DFT results

Q: What does SevenNet-l3i5 (machine-learned potential) give for CuPdCo₂O₄ (P2/m, No. 10)?
A: The volume is 11 Å³ per atom.